Relaxed structures from a DFT study of the etch step *Ta + *OH + HF(g) + H2O(g) → *Ta-F + H2O(g) + H2O(g) (HF turning OH into H2O, with H2O as the proton's relay) on amorphous Ta2O5 with 4.7 OH per nm²

They can include metastable forms, forms that only their symmetry keeps from distorting, and reference structures, such as a clean host or a free molecule. Many lattices were held, and may come from another functional. Learned potentials proposed many of the starting structures, and made any amorphous part.

A slab (1 F, 15 H, 67 O and 24 Ta atoms), relaxed in r2SCAN+rVV10 with the first 49 atoms held:
107
Lattice="11.1278 0 0 -0.443 11.4116 0 0 0 25" pbc="T T F"
H 3.724 9.519 6
H 2.882 7.387 6.176
O 2.842 9.295 6.318
O 2.924 6.495 6.567
H 0.595 9.244 6.573
H 1.854 0.684 7.546
O 0.745 9.534 7.479
H 6.773 5.905 7.679
O 9.882 7.999 7.74
O 7.698 6.181 7.752
O 4.599 10.291 7.785
O 2.536 0.328 8.125
O 4.84 5.154 8.054
Ta 2.679 9.712 8.248
Ta 3.183 6.081 8.387
O 7.596 0.341 8.471
O 9.711 10.951 8.577
H 5.228 4.593 8.747
O 1.61 5.16 8.701
O 10.525 2.332 8.774
O 10.202 5.142 8.752
Ta 9.133 6.652 8.841
O 3.209 7.957 8.753
Ta 5.841 0.005 9.033
O 1.934 2.64 8.963
Ta 10.502 9.309 9.037
O 4.866 1.625 9.154
Ta 9.224 1.087 9.33
Ta 0.371 3.85 9.551
O 7.918 2.576 9.663
O 1.227 9.525 9.707
Ta 3.028 1.444 9.814
O 8.508 8.423 9.819
O 3.427 10.754 9.916
O -0.254 7.551 10.129
O 3.652 5.793 10.381
O 8.093 5.995 10.474
O 5.946 4.169 10.618
O 5.814 10.594 10.649
Ta 7.89 4.029 10.814
O 9.86 3.814 10.904
O 9.649 0.663 11.041
O 5.704 8.032 10.97
O 10.435 9.963 11.014
O 1.763 1.004 11.234
O 3.557 2.826 11.165
O 1.224 3.877 11.188
Ta 7.494 7.897 11.373
O 2.809 8.551 11.393
Ta 4.325 4.612 11.552
Ta 0.819 8.414 11.551
Ta 4.377 9.523 11.607
Ta -0.194 11.394 12.217
O 1.237 6.744 12.401
O 7.709 9.396 12.502
O 3.787 11.227 12.511
O -0.053 2.014 12.578
O 8.004 3.495 12.574
Ta 1.942 2.724 12.721
O 1.011 9.982 12.718
O 10.232 8.119 12.758
O 5.367 5.556 12.851
Ta 10.025 3.578 12.972
O 2.91 4.616 12.951
O 9.956 5.431 12.984
O 7.727 6.823 12.995
O 4.85 9.022 13.34
O 3.563 2.333 13.714
O 9.718 11.077 13.704
O 1.656 0.876 13.761
O 0.763 3.925 13.818
Ta 1.754 5.846 14.049
Ta 3.518 0.41 14.09
Ta 9.668 6.99 14.083
Ta 8.203 10.157 14.19
Ta 6.495 5.92 14.306
O 2.975 7.284 14.26
O 6.779 11.378 14.268
O 9.313 3.206 14.74
O 0.161 6.596 14.96
O 8.664 8.464 15.041
O 2.949 10.124 15.035
Ta 4.041 8.569 15.141
O 6.35 4.253 15.172
O 8.351 5.739 15.175
O 5.645 7.209 15.257
O 4.892 0.848 15.45
O 2.485 5.12 15.711
H 3.165 4.444 15.795
Ta 8.106 3.857 16.003
Ta 6.589 0.427 16.098
O 5.507 9.738 16.085
O 8.055 10.817 16.197
O 7.392 2.12 16.393
H 8.099 7.781 16.537
H 6.042 9.176 16.66
O 3.471 7.894 16.839
H 3.173 6.975 16.92
H 8.461 10.447 16.985
H 10.265 3.808 17.318
O 9.36 4.119 17.436
F 7.089 5.198 17.504
H 7.402 6.194 17.472
O 7.825 7.491 17.452
O 6.346 0.144 17.979
H 8.63 7.52 17.985
H 5.431 10.821 18.378

A slab (1 F, 15 H, 67 O and 24 Ta atoms), relaxed in r2SCAN+rVV10 with the first 49 atoms held:
107
Lattice="11.1278 0 0 -0.443 11.4116 0 0 0 25" pbc="T T F"
H 3.724 9.519 6
H 2.882 7.387 6.176
O 2.842 9.295 6.318
O 2.924 6.495 6.567
H 0.595 9.244 6.573
H 1.854 0.684 7.546
O 0.745 9.534 7.479
H 6.773 5.905 7.679
O 9.882 7.999 7.74
O 7.698 6.181 7.752
O 4.599 10.291 7.785
O 2.536 0.328 8.125
O 4.84 5.154 8.054
Ta 2.679 9.712 8.248
Ta 3.183 6.081 8.387
O 7.596 0.341 8.471
O 9.711 10.951 8.577
H 5.228 4.593 8.747
O 1.61 5.16 8.701
O 10.525 2.332 8.774
O 10.202 5.142 8.752
Ta 9.133 6.652 8.841
O 3.209 7.957 8.753
Ta 5.841 0.005 9.033
O 1.934 2.64 8.963
Ta 10.502 9.309 9.037
O 4.866 1.625 9.154
Ta 9.224 1.087 9.33
Ta 0.371 3.85 9.551
O 7.918 2.576 9.663
O 1.227 9.525 9.707
Ta 3.028 1.444 9.814
O 8.508 8.423 9.819
O 3.427 10.754 9.916
O -0.254 7.551 10.129
O 3.652 5.793 10.381
O 8.093 5.995 10.474
O 5.946 4.169 10.618
O 5.814 10.594 10.649
Ta 7.89 4.029 10.814
O 9.86 3.814 10.904
O 9.649 0.663 11.041
O 5.704 8.032 10.97
O 10.435 9.963 11.014
O 1.763 1.004 11.234
O 3.557 2.826 11.165
O 1.224 3.877 11.188
Ta 7.494 7.897 11.373
O 2.809 8.551 11.393
Ta 4.325 4.612 11.552
Ta 0.819 8.415 11.55
Ta 4.378 9.523 11.607
Ta -0.194 11.394 12.217
O 1.236 6.744 12.4
O 7.707 9.396 12.503
O 3.788 11.227 12.511
O -0.053 2.013 12.578
O 8.004 3.495 12.574
Ta 1.942 2.723 12.721
O 1.01 9.981 12.718
O 10.23 8.118 12.755
O 5.367 5.555 12.853
Ta 10.025 3.578 12.972
O 2.911 4.615 12.952
O 9.955 5.43 12.983
O 7.725 6.822 12.995
O 4.85 9.021 13.339
O 3.564 2.332 13.713
O 9.719 11.076 13.704
O 1.656 0.875 13.761
O 0.762 3.925 13.817
Ta 1.753 5.846 14.047
Ta 3.518 0.409 14.09
Ta 9.668 6.99 14.081
Ta 8.203 10.158 14.191
Ta 6.496 5.919 14.307
O 2.98 7.278 14.256
O 6.783 11.384 14.27
O 9.313 3.203 14.739
O 0.161 6.599 14.958
O 8.664 8.464 15.041
O 2.949 10.122 15.033
Ta 4.041 8.566 15.14
O 6.352 4.252 15.173
O 8.352 5.738 15.174
O 5.646 7.208 15.26
O 4.893 0.847 15.45
O 2.474 5.127 15.718
H 3.162 4.459 15.807
Ta 8.108 3.856 16.003
Ta 6.59 0.427 16.099
O 5.505 9.736 16.083
O 8.052 10.809 16.2
O 7.394 2.119 16.397
H 8.114 7.774 16.539
H 6.047 9.174 16.65
O 3.461 7.892 16.835
H 3.144 6.979 16.914
H 8.442 10.417 16.985
H 10.27 3.813 17.313
O 9.365 4.123 17.433
F 7.093 5.197 17.505
H 7.414 6.189 17.476
O 7.854 7.482 17.458
O 6.342 0.14 17.978
H 8.673 7.488 17.97
H 5.414 10.823 18.374

A slab (1 F, 15 H, 67 O and 24 Ta atoms), relaxed in r2SCAN+rVV10 with the first 49 atoms held:
107
Lattice="11.1278 0 0 -0.443 11.4116 0 0 0 25" pbc="T T F"
H 3.724 9.519 6
H 2.882 7.387 6.176
O 2.842 9.295 6.318
O 2.924 6.495 6.567
H 0.595 9.244 6.573
H 1.854 0.684 7.546
O 0.745 9.534 7.479
H 6.773 5.905 7.679
O 9.882 7.999 7.74
O 7.698 6.181 7.752
O 4.599 10.291 7.785
O 2.536 0.328 8.125
O 4.84 5.154 8.054
Ta 2.679 9.712 8.248
Ta 3.183 6.081 8.387
O 7.596 0.341 8.471
O 9.711 10.951 8.577
H 5.228 4.593 8.747
O 1.61 5.16 8.701
O 10.525 2.332 8.774
O 10.202 5.142 8.752
Ta 9.133 6.652 8.841
O 3.209 7.957 8.753
Ta 5.841 0.005 9.033
O 1.934 2.64 8.963
Ta 10.502 9.309 9.037
O 4.866 1.625 9.154
Ta 9.224 1.087 9.33
Ta 0.371 3.85 9.551
O 7.918 2.576 9.663
O 1.227 9.525 9.707
Ta 3.028 1.444 9.814
O 8.508 8.423 9.819
O 3.427 10.754 9.916
O -0.254 7.551 10.129
O 3.652 5.793 10.381
O 8.093 5.995 10.474
O 5.946 4.169 10.618
O 5.814 10.594 10.649
Ta 7.89 4.029 10.814
O 9.86 3.814 10.904
O 9.649 0.663 11.041
O 5.704 8.032 10.97
O 10.435 9.963 11.014
O 1.763 1.004 11.234
O 3.557 2.826 11.165
O 1.224 3.877 11.188
Ta 7.494 7.897 11.373
O 2.809 8.551 11.393
Ta 0.815 8.423 11.545
Ta 4.328 4.607 11.553
Ta 4.377 9.523 11.609
Ta -0.194 11.399 12.215
O 1.22 6.744 12.396
O 7.71 9.398 12.489
O 3.79 11.229 12.513
O -0.045 2.015 12.571
O 7.981 3.489 12.568
Ta 1.935 2.725 12.721
O 10.22 8.098 12.728
O 1.003 9.978 12.722
O 5.382 5.487 12.901
Ta 10.001 3.558 12.991
O 2.908 4.616 12.961
O 9.927 5.411 13.016
O 7.702 6.826 13.013
O 4.835 9.007 13.338
O 3.564 2.335 13.715
O 9.729 11.094 13.705
O 1.661 0.875 13.76
O 0.759 3.92 13.829
Ta 1.738 5.847 14.026
Ta 3.524 0.416 14.091
Ta 9.653 7.003 14.082
O 2.998 7.24 14.239
Ta 8.22 10.156 14.18
Ta 6.514 5.927 14.333
O 6.772 11.356 14.269
O 9.307 3.133 14.71
O 0.147 6.615 14.958
O 8.694 8.483 15.008
O 2.943 10.121 15.03
Ta 4.017 8.559 15.142
O 6.394 4.222 15.222
O 8.342 5.736 15.217
O 5.634 7.2 15.266
O 4.903 0.845 15.454
O 2.332 5.156 15.781
H 2.983 4.458 15.9
Ta 8.081 3.823 16.017
Ta 6.596 0.391 16.098
O 5.487 9.711 16.075
O 8.043 10.767 16.195
H 10.823 4.232 16.302
O 7.47 2.06 16.391
H 6.134 9.118 16.479
O 3.396 7.866 16.808
O 10.059 4.26 16.898
H 3.022 6.973 16.873
H 8.453 10.354 16.961
H 9.465 7.208 17.281
H 10.065 5.147 17.37
F 7.723 4.52 17.762
O 6.335 0.109 17.972
O 9.581 6.593 18.016
H 8.688 6.273 18.213
H 5.422 10.789 18.379

A slab (1 F, 15 H, 67 O and 24 Ta atoms), relaxed in r2SCAN+rVV10 with the first 49 atoms held:
107
Lattice="11.1278 0 0 -0.443 11.4116 0 0 0 25" pbc="T T F"
H 3.724 9.519 6
H 2.882 7.387 6.176
O 2.842 9.295 6.318
O 2.924 6.495 6.567
H 0.595 9.244 6.573
H 1.854 0.684 7.546
O 0.745 9.534 7.479
H 6.773 5.905 7.679
O 9.882 7.999 7.74
O 7.698 6.181 7.752
O 4.599 10.291 7.785
O 2.536 0.328 8.125
O 4.84 5.154 8.054
Ta 2.679 9.712 8.248
Ta 3.183 6.081 8.387
O 7.596 0.341 8.471
O 9.711 10.951 8.577
H 5.228 4.593 8.747
O 1.61 5.16 8.701
O 10.525 2.332 8.774
O 10.202 5.142 8.752
Ta 9.133 6.652 8.841
O 3.209 7.957 8.753
Ta 5.841 0.005 9.033
O 1.934 2.64 8.963
Ta 10.502 9.309 9.037
O 4.866 1.625 9.154
Ta 9.224 1.087 9.33
Ta 0.371 3.85 9.551
O 7.918 2.576 9.663
O 1.227 9.525 9.707
Ta 3.028 1.444 9.814
O 8.508 8.423 9.819
O 3.427 10.754 9.916
O -0.254 7.551 10.129
O 3.652 5.793 10.381
O 8.093 5.995 10.474
O 5.946 4.169 10.618
O 5.814 10.594 10.649
Ta 7.89 4.029 10.814
O 9.86 3.814 10.904
O 9.649 0.663 11.041
O 5.704 8.032 10.97
O 10.435 9.963 11.014
O 1.763 1.004 11.234
O 3.557 2.826 11.165
O 1.224 3.877 11.188
Ta 7.494 7.897 11.373
O 2.809 8.551 11.393
Ta 0.813 8.431 11.542
Ta 4.333 4.607 11.554
Ta 4.379 9.52 11.608
Ta -0.198 11.403 12.217
O 1.213 6.748 12.4
O 7.707 9.408 12.474
O 3.788 11.222 12.513
O -0.043 2.017 12.569
O 7.977 3.51 12.571
Ta 1.937 2.719 12.722
O 10.215 8.093 12.723
O 0.999 9.978 12.724
O 5.393 5.471 12.908
Ta 10 3.558 12.993
O 2.913 4.611 12.969
O 9.955 5.412 13.042
O 7.709 6.824 13.013
O 4.841 9.003 13.334
O 3.565 2.321 13.706
O 9.721 11.103 13.701
O 1.654 0.87 13.763
O 0.768 3.909 13.843
Ta 1.74 5.844 14.008
Ta 3.517 0.402 14.092
Ta 9.649 7.016 14.09
O 3.036 7.202 14.205
Ta 8.204 10.168 14.165
Ta 6.526 5.914 14.343
O 6.75 11.359 14.262
O 9.289 3.099 14.685
O 0.165 6.676 14.967
O 8.668 8.492 14.98
O 2.941 10.097 15.016
Ta 4.02 8.538 15.134
O 8.366 5.713 15.213
O 6.393 4.232 15.257
O 5.64 7.19 15.268
O 4.882 0.829 15.464
O 2.263 5.221 15.824
Ta 8.095 3.814 16.031
H 2.96 4.576 15.981
Ta 6.583 0.386 16.098
O 5.48 9.692 16.072
H 10.812 3.805 16.231
O 8.032 10.765 16.185
O 7.448 2.054 16.386
H 6.147 9.098 16.439
H 2.974 6.944 16.835
O 3.346 7.841 16.776
O 10.111 4.013 16.868
H 0.189 6.551 16.858
H 8.428 10.317 16.936
H 10.4 4.859 17.347
O -0.11 6.251 17.739
F 7.827 4.503 17.769
O 6.325 0.089 17.97
H 10.361 6.893 18.027
H 5.424 10.754 18.363

A slab (1 F, 15 H, 67 O and 24 Ta atoms), relaxed in r2SCAN+rVV10 with the first 49 atoms held:
107
Lattice="11.1278 0 0 -0.443 11.4116 0 0 0 25" pbc="T T F"
H 3.724 9.519 6
H 2.882 7.387 6.176
O 2.842 9.295 6.318
O 2.924 6.495 6.567
H 0.595 9.244 6.573
H 1.854 0.684 7.546
O 0.745 9.534 7.479
H 6.773 5.905 7.679
O 9.882 7.999 7.74
O 7.698 6.181 7.752
O 4.599 10.291 7.785
O 2.536 0.328 8.125
O 4.84 5.154 8.054
Ta 2.679 9.712 8.248
Ta 3.183 6.081 8.387
O 7.596 0.341 8.471
O 9.711 10.951 8.577
H 5.228 4.593 8.747
O 1.61 5.16 8.701
O 10.525 2.332 8.774
O 10.202 5.142 8.752
Ta 9.133 6.652 8.841
O 3.209 7.957 8.753
Ta 5.841 0.005 9.033
O 1.934 2.64 8.963
Ta 10.502 9.309 9.037
O 4.866 1.625 9.154
Ta 9.224 1.087 9.33
Ta 0.371 3.85 9.551
O 7.918 2.576 9.663
O 1.227 9.525 9.707
Ta 3.028 1.444 9.814
O 8.508 8.423 9.819
O 3.427 10.754 9.916
O -0.254 7.551 10.129
O 3.652 5.793 10.381
O 8.093 5.995 10.474
O 5.946 4.169 10.618
O 5.814 10.594 10.649
Ta 7.89 4.029 10.814
O 9.86 3.814 10.904
O 9.649 0.663 11.041
O 5.704 8.032 10.97
O 10.435 9.963 11.014
O 1.763 1.004 11.234
O 3.557 2.826 11.165
O 1.224 3.877 11.188
Ta 7.494 7.897 11.373
O 2.809 8.551 11.393
Ta 0.804 8.431 11.548
Ta 4.327 4.612 11.555
Ta 4.375 9.52 11.598
Ta -0.217 11.405 12.228
O 1.229 6.758 12.406
O 7.689 9.399 12.485
O 3.775 11.183 12.527
O -0.04 2.029 12.557
O 8.009 3.512 12.591
Ta 1.957 2.709 12.713
O 10.214 8.095 12.714
O 0.994 9.987 12.723
O 5.375 5.519 12.881
Ta 10.04 3.59 12.978
O 2.922 4.587 12.956
O 9.975 5.429 12.985
O 7.709 6.815 12.994
O 4.848 8.984 13.34
O 3.577 2.265 13.667
O 9.685 11.106 13.699
O 1.617 0.871 13.777
O 0.797 3.915 13.849
Ta 1.73 5.826 14.013
Ta 3.464 0.36 14.096
Ta 9.647 7.015 14.084
O 3.053 7.15 14.236
Ta 8.178 10.155 14.188
Ta 6.501 5.941 14.322
O 6.688 11.316 14.263
O 9.402 3.159 14.75
O 0.144 6.643 14.926
O 8.66 8.474 14.966
O 2.876 10.023 14.976
Ta 4.034 8.532 15.091
O 8.34 5.666 15.153
O 6.28 4.282 15.269
O 5.673 7.224 15.273
O 4.776 0.772 15.499
O 2.36 5.291 15.824
Ta 8.01 3.74 15.872
Ta 6.497 0.31 16.094
O 5.378 9.681 16.119
O 7.955 10.685 16.197
O 7.345 2.022 16.253
H 1.905 4.606 16.322
H 2.957 6.853 16.639
O 3.423 7.71 16.788
H 5.944 9.2 16.766
H 8.171 10.066 16.907
O 8.527 4.25 17.618
H 8.917 5.099 17.85
H 4.424 7.361 17.889
O 6.392 0.079 17.972
F 6.798 8.769 18.137
H 5.463 6.243 18.319
H 6.104 7.989 18.375
H 6.119 10.699 18.496
O 5.163 7.126 18.563

A slab (1 F, 15 H, 67 O and 24 Ta atoms), relaxed in r2SCAN+rVV10 with the first 49 atoms held:
107
Lattice="11.1278 0 0 -0.443 11.4116 0 0 0 25" pbc="T T F"
H 3.724 9.519 6
H 2.882 7.387 6.176
O 2.842 9.295 6.318
O 2.924 6.495 6.567
H 0.595 9.244 6.573
H 1.854 0.684 7.546
O 0.745 9.534 7.479
H 6.773 5.905 7.679
O 9.882 7.999 7.74
O 7.698 6.181 7.752
O 4.599 10.291 7.785
O 2.536 0.328 8.125
O 4.84 5.154 8.054
Ta 2.679 9.712 8.248
Ta 3.183 6.081 8.387
O 7.596 0.341 8.471
O 9.711 10.951 8.577
H 5.228 4.593 8.747
O 1.61 5.16 8.701
O 10.525 2.332 8.774
O 10.202 5.142 8.752
Ta 9.133 6.652 8.841
O 3.209 7.957 8.753
Ta 5.841 0.005 9.033
O 1.934 2.64 8.963
Ta 10.502 9.309 9.037
O 4.866 1.625 9.154
Ta 9.224 1.087 9.33
Ta 0.371 3.85 9.551
O 7.918 2.576 9.663
O 1.227 9.525 9.707
Ta 3.028 1.444 9.814
O 8.508 8.423 9.819
O 3.427 10.754 9.916
O -0.254 7.551 10.129
O 3.652 5.793 10.381
O 8.093 5.995 10.474
O 5.946 4.169 10.618
O 5.814 10.594 10.649
Ta 7.89 4.029 10.814
O 9.86 3.814 10.904
O 9.649 0.663 11.041
O 5.704 8.032 10.97
O 10.435 9.963 11.014
O 1.763 1.004 11.234
O 3.557 2.826 11.165
O 1.224 3.877 11.188
Ta 7.494 7.897 11.373
O 2.809 8.551 11.393
Ta 4.328 4.611 11.56
Ta 0.807 8.417 11.555
Ta 4.378 9.511 11.611
Ta -0.203 11.401 12.203
O 1.217 6.773 12.427
O 7.709 9.429 12.443
O 3.773 11.208 12.512
O -0.031 2.026 12.567
O 8.016 3.516 12.587
Ta 1.958 2.727 12.716
O 10.189 8.121 12.711
O 1.001 9.996 12.722
O 5.384 5.471 12.918
Ta 10.056 3.611 12.954
O 2.916 4.596 12.957
O 9.968 5.45 12.984
O 7.685 6.836 13.004
O 4.827 8.996 13.342
O 3.579 2.281 13.667
O 9.716 11.13 13.703
O 1.623 0.885 13.827
O 0.787 3.924 13.836
Ta 3.503 0.373 14.094
Ta 1.759 5.841 14.059
Ta 9.652 7.031 14.089
Ta 8.202 10.157 14.139
O 3.106 7.13 14.237
O 6.712 11.299 14.243
Ta 6.493 5.949 14.356
O 9.396 3.163 14.725
O 0.152 6.694 14.917
O 8.639 8.5 14.973
O 2.913 10.065 15.008
O 8.363 5.691 15.13
Ta 4.025 8.532 15.156
H 0.607 1.14 15.286
O 5.688 7.27 15.284
O 6.314 4.352 15.399
O 4.847 0.789 15.461
O 2.238 5.247 15.848
Ta 8.092 3.8 15.899
H 10.37 0.963 16
Ta 6.562 0.365 16.074
O 5.459 9.697 16.124
O 0.152 1.257 16.151
O 7.394 2.046 16.224
O 8.085 10.83 16.16
H 1.659 4.669 16.37
H 6.109 9.091 16.505
H 0.223 2.582 16.671
H 2.981 6.911 16.824
O 3.355 7.81 16.778
H 8.443 10.339 16.906
F 0.257 3.502 17.087
O 8.789 4.196 17.587
H 9.75 4.05 17.713
O 6.39 0.147 17.965
H 5.505 10.847 18.433

A slab (1 F, 15 H, 67 O and 24 Ta atoms), relaxed in r2SCAN+rVV10 with the first 49 atoms held:
107
Lattice="11.1278 0 0 -0.443 11.4116 0 0 0 25" pbc="T T F"
H 3.724 9.519 6
H 2.882 7.387 6.176
O 2.842 9.295 6.318
O 2.924 6.495 6.567
H 0.595 9.244 6.573
H 1.854 0.684 7.546
O 0.745 9.534 7.479
H 6.773 5.905 7.679
O 9.882 7.999 7.74
O 7.698 6.181 7.752
O 4.599 10.291 7.785
O 2.536 0.328 8.125
O 4.84 5.154 8.054
Ta 2.679 9.712 8.248
Ta 3.183 6.081 8.387
O 7.596 0.341 8.471
O 9.711 10.951 8.577
H 5.228 4.593 8.747
O 1.61 5.16 8.701
O 10.525 2.332 8.774
O 10.202 5.142 8.752
Ta 9.133 6.652 8.841
O 3.209 7.957 8.753
Ta 5.841 0.005 9.033
O 1.934 2.64 8.963
Ta 10.502 9.309 9.037
O 4.866 1.625 9.154
Ta 9.224 1.087 9.33
Ta 0.371 3.85 9.551
O 7.918 2.576 9.663
O 1.227 9.525 9.707
Ta 3.028 1.444 9.814
O 8.508 8.423 9.819
O 3.427 10.754 9.916
O -0.254 7.551 10.129
O 3.652 5.793 10.381
O 8.093 5.995 10.474
O 5.946 4.169 10.618
O 5.814 10.594 10.649
Ta 7.89 4.029 10.814
O 9.86 3.814 10.904
O 9.649 0.663 11.041
O 5.704 8.032 10.97
O 10.435 9.963 11.014
O 1.763 1.004 11.234
O 3.557 2.826 11.165
O 1.224 3.877 11.188
Ta 7.494 7.897 11.373
O 2.809 8.551 11.393
Ta 0.81 8.437 11.541
Ta 4.33 4.611 11.554
Ta 4.379 9.514 11.611
Ta -0.215 11.408 12.223
O 1.218 6.76 12.406
O 7.695 9.41 12.47
O 3.772 11.204 12.515
O -0.048 2.031 12.558
O 8.008 3.516 12.594
Ta 1.948 2.709 12.71
O 10.194 8.096 12.696
O 0.988 9.981 12.729
O 5.377 5.506 12.894
Ta 10.03 3.586 12.995
O 2.92 4.601 12.957
O 9.992 5.431 13.005
O 7.7 6.82 12.997
O 4.815 8.986 13.345
O 3.558 2.286 13.692
O 9.687 11.117 13.693
O 1.618 0.868 13.764
O 0.8 3.909 13.846
Ta 1.734 5.828 14
Ta 3.47 0.367 14.087
Ta 9.629 7.027 14.069
Ta 8.177 10.168 14.168
O 6.681 11.304 14.249
Ta 6.485 5.952 14.344
O 3.035 7.151 14.259
O 9.409 3.18 14.766
O 0.145 6.706 14.939
O 8.65 8.489 14.963
O 2.883 10.06 15.009
O 8.338 5.688 15.141
Ta 4.002 8.536 15.149
O 6.274 4.33 15.332
O 5.665 7.266 15.268
O 4.804 0.787 15.472
O 2.274 5.222 15.836
Ta 8.029 3.787 15.912
H 2.197 4.286 16.047
Ta 6.516 0.355 16.086
O 5.412 9.699 16.131
O 7.351 2.038 16.239
O 7.983 10.756 16.178
H 6.054 9.104 16.541
H 0.335 6.783 16.641
O 3.4 7.807 16.803
H 3.112 6.882 16.85
H 8.39 10.321 16.934
O 8.607 4.234 17.598
O 0.437 6.672 17.616
H 1.061 5.937 17.678
O 6.321 0.156 17.976
H 8.884 5.07 18.076
H 10.346 6.489 18.242
H 5.452 10.859 18.463
F 9.425 6.364 18.658

A slab (1 F, 11 H, 65 O and 24 Ta atoms), relaxed in r2SCAN+rVV10 with the first 49 atoms held:
101
Lattice="11.1278 0 0 -0.443 11.4116 0 0 0 25" pbc="T T F"
H 3.724 9.519 6
H 2.882 7.387 6.176
O 2.842 9.295 6.318
O 2.924 6.495 6.567
H 0.595 9.244 6.573
H 1.854 0.684 7.546
O 0.745 9.534 7.479
H 6.773 5.905 7.679
O 9.882 7.999 7.74
O 7.698 6.181 7.752
O 4.599 10.291 7.785
O 2.536 0.328 8.125
O 4.84 5.154 8.054
Ta 2.679 9.712 8.248
Ta 3.183 6.081 8.387
O 7.596 0.341 8.471
O 9.711 10.951 8.577
H 5.228 4.593 8.747
O 1.61 5.16 8.701
O 10.525 2.332 8.774
O 10.202 5.142 8.752
Ta 9.133 6.652 8.841
O 3.209 7.957 8.753
Ta 5.841 0.005 9.033
O 1.934 2.64 8.963
Ta 10.502 9.309 9.037
O 4.866 1.625 9.154
Ta 9.224 1.087 9.33
Ta 0.371 3.85 9.551
O 7.918 2.576 9.663
O 1.227 9.525 9.707
Ta 3.028 1.444 9.814
O 8.508 8.423 9.819
O 3.427 10.754 9.916
O -0.254 7.551 10.129
O 3.652 5.793 10.381
O 8.093 5.995 10.474
O 5.946 4.169 10.618
O 5.814 10.594 10.649
Ta 7.89 4.029 10.814
O 9.86 3.814 10.904
O 9.649 0.663 11.041
O 5.704 8.032 10.97
O 10.435 9.963 11.014
O 1.763 1.004 11.234
O 3.557 2.826 11.165
O 1.224 3.877 11.188
Ta 7.494 7.897 11.373
O 2.809 8.551 11.393
Ta 0.809 8.426 11.548
Ta 4.328 4.613 11.555
Ta 4.376 9.52 11.61
Ta -0.211 11.407 12.216
O 1.225 6.759 12.41
O 7.699 9.409 12.475
O 3.756 11.206 12.506
O -0.046 2.03 12.554
O 8.007 3.504 12.589
Ta 1.951 2.716 12.713
O 10.21 8.1 12.72
O 0.997 9.989 12.721
O 5.373 5.531 12.882
Ta 10.037 3.588 12.98
O 2.922 4.592 12.953
O 9.96 5.431 12.986
O 7.704 6.828 13.001
O 4.841 9.024 13.352
O 3.561 2.274 13.678
O 9.693 11.105 13.695
O 1.604 0.872 13.769
O 0.79 3.923 13.842
Ta 1.745 5.83 14.024
Ta 3.444 0.357 14.079
Ta 9.656 7.009 14.085
O 3.064 7.161 14.227
Ta 8.2 10.141 14.174
O 6.668 11.285 14.243
Ta 6.484 5.968 14.329
O 9.399 3.16 14.754
O 0.152 6.644 14.923
O 8.672 8.485 14.973
O 2.875 10.051 14.981
Ta 4.009 8.526 15.136
O 8.332 5.674 15.152
O 6.262 4.314 15.278
O 5.674 7.281 15.258
O 4.785 0.795 15.476
O 2.362 5.268 15.814
Ta 8.003 3.771 15.861
Ta 6.497 0.323 16.023
O 7.319 2.038 16.196
O 5.335 9.751 16.22
O 7.992 10.756 16.163
H 1.909 4.582 16.313
H 3.044 6.892 16.802
O 3.395 7.802 16.786
H 8.321 10.244 16.907
H 5.591 9.336 17.053
O 8.535 4.21 17.617
F 6.507 0.123 17.92
H 8.451 3.665 18.404

A slab (1 F, 11 H, 65 O and 24 Ta atoms), relaxed in r2SCAN+rVV10 with the first 49 atoms held:
101
Lattice="11.1278 0 0 -0.443 11.4116 0 0 0 25" pbc="T T F"
H 3.724 9.519 6
H 2.882 7.387 6.176
O 2.842 9.295 6.318
O 2.924 6.495 6.567
H 0.595 9.244 6.573
H 1.854 0.684 7.546
O 0.745 9.534 7.479
H 6.773 5.905 7.679
O 9.882 7.999 7.74
O 7.698 6.181 7.752
O 4.599 10.291 7.785
O 2.536 0.328 8.125
O 4.84 5.154 8.054
Ta 2.679 9.712 8.248
Ta 3.183 6.081 8.387
O 7.596 0.341 8.471
O 9.711 10.951 8.577
H 5.228 4.593 8.747
O 1.61 5.16 8.701
O 10.525 2.332 8.774
O 10.202 5.142 8.752
Ta 9.133 6.652 8.841
O 3.209 7.957 8.753
Ta 5.841 0.005 9.033
O 1.934 2.64 8.963
Ta 10.502 9.309 9.037
O 4.866 1.625 9.154
Ta 9.224 1.087 9.33
Ta 0.371 3.85 9.551
O 7.918 2.576 9.663
O 1.227 9.525 9.707
Ta 3.028 1.444 9.814
O 8.508 8.423 9.819
O 3.427 10.754 9.916
O -0.254 7.551 10.129
O 3.652 5.793 10.381
O 8.093 5.995 10.474
O 5.946 4.169 10.618
O 5.814 10.594 10.649
Ta 7.89 4.029 10.814
O 9.86 3.814 10.904
O 9.649 0.663 11.041
O 5.704 8.032 10.97
O 10.435 9.963 11.014
O 1.763 1.004 11.234
O 3.557 2.826 11.165
O 1.224 3.877 11.188
Ta 7.494 7.897 11.373
O 2.809 8.551 11.393
Ta 0.81 8.428 11.546
Ta 4.326 4.611 11.555
Ta 4.379 9.515 11.613
Ta -0.207 11.405 12.219
O 1.214 6.757 12.401
O 7.7 9.413 12.466
O 3.767 11.206 12.511
O -0.041 2.029 12.561
O 8.013 3.503 12.587
Ta 1.954 2.714 12.717
O 10.201 8.103 12.717
O 0.995 9.984 12.727
O 5.373 5.512 12.893
Ta 10.044 3.597 12.968
O 2.918 4.592 12.953
O 9.949 5.436 13.001
O 7.694 6.828 13.007
O 4.83 8.998 13.343
O 3.573 2.283 13.682
O 9.699 11.116 13.695
O 1.626 0.874 13.769
O 0.786 3.926 13.84
Ta 1.747 5.842 14.018
Ta 3.475 0.371 14.085
Ta 9.65 7.029 14.093
O 3.076 7.154 14.205
Ta 8.189 10.165 14.162
Ta 6.489 5.957 14.33
O 6.701 11.318 14.255
O 9.388 3.173 14.754
O 0.152 6.671 14.917
O 8.649 8.495 14.973
O 2.896 10.065 15.01
Ta 4 8.53 15.146
O 8.331 5.688 15.173
O 6.301 4.273 15.257
O 5.662 7.245 15.281
O 4.825 0.785 15.47
O 2.33 5.289 15.823
Ta 8.027 3.778 15.878
Ta 6.528 0.349 16.086
O 5.428 9.69 16.123
O 7.997 10.762 16.179
O 7.368 2.047 16.279
H 1.846 4.638 16.339
H 6.095 9.092 16.485
H 2.978 6.88 16.767
O 3.337 7.791 16.763
H 8.404 10.32 16.929
F 8.578 4.246 17.593
O 6.33 0.137 17.976
H 5.468 10.828 18.451
